DFT results

otherwise H-passivated (111) surface of Si, band of the Si-H stretch of SiH bonded to three Si (3 modes per cell) at the reacting site after the step SiH2Cl2(g) → SiHCl2* + H* (at two neighbouring top atoms (bare Si and bare Si)), cell area 1.2 nm² by r2SCAN+rVV10 (remark: not checked against measurements; this method's intensities are noisy on Si and Ge, and weak ones by twofold or more; the product may have lower forms) -> infrared intensity (per cell, field normal to the surface) 24 km/mol